Computed values

* ordered ScP0.5As0.5 in R-3m: SCAN density of states within about 0.2 eV of the Fermi level 0.109 states/eV per atom